Q: What does DFT-LDA give for Li4Ru3NiO8 in R-3m (remark: doubtful)?
A: The volume is 8.6 Å³ per atom.

Task: estimate the HSE06@PBE result for Al3As2Sb in I-4m2 (+1.5% uniaxial strain along [001], other dimensions held).
Answer: theoretical smallest direct gap 1.821 eV

Task: estimate the HSE06@PBE result for Ca2SrP2O8 in R-3m (+3.6% uniaxial strain along [0001], other dimensions held).
Answer: theoretical smallest direct gap 7.239 eV

Task: estimate the GGA-PBE result for InScBiI in P-6m2 (remark: doubtful: it includes the strain energy of another functional's geometry).
Answer: formation energy -0.47 eV per atom

Task: estimate the MACE-MPA-0 (machine-learned potential) result for Ru2Co3Ni3 in P4mm.
Answer: lowest optical phonon at the zone centre (negative if imaginary) 120.7 cm⁻¹

Q: What does GFN1-xTB (tight binding) give for NbMoSe4 in P-6m2 (-0.75% biaxial strain in the (0001) plane) (remark: doubtful: it relaxed to a cell whose proportions differ from the given one's by over 8%)?
A: The density of states within about 0.2 eV of the Fermi level is 0.795 states/eV per atom, the energy relative to the unstrained cell is 0.777 meV/atom and the mean in-plane stress, positive in tension is -1.010 GPa.

Task: estimate the PET-MAD-S 1.6 (machine-learned potential) result for Nb3Ge in Pm-3m.
Answer: formation energy -0.25 eV per atom

Task: estimate the GGA-PBEsol result for Fe2PtPd3Ni2 in Amm2.
Answer: longest distance from Pd to its first shell of neighbours 2.758 Å